Computed values

| Formula | Case | Theory | Remark | Core-level C 1s binding-energy shift (relative to C bonded to H, O and 2 C in gaseous InMe2(OiPr)) [eV] |
|---|---|---|---|---|
| SiO$_2$(101) (α-cristobalite, single SiOH: 4.9 nm⁻²) | C atom (bonded to H, O and 2 C) of intact adsorbed InMe2(OiPr), surface concentration Γ = 0.61 nm⁻² | PBEsol ΔSCF on r2SCAN+rVV10 geometries | not checked against measurements; at best metastable, as a reacted form is lower | 0.42 |